{"formula": "CaMnRuSi2", "sg": "No. 119", "case": "spiral magnetic structure, 120° turn angle", "xc": "PBEsol", "density of states within about 0.4 eV of the Fermi energy [states/eV per atom]": 0.666, "max. atomic spin moment m_s [μ_B]": 2.141, "energy difference ΔE with respect to the FM-initialised solution [meV per Mn atom]": 143.5}
{"formula": "HfPt3Si4", "sg": "No. 6", "case": "using the HfNi3Si4 cell parameters", "xc": "SOGGA", "density of states within about 0.2 eV of the Fermi energy [states/eV per atom]": 0.269}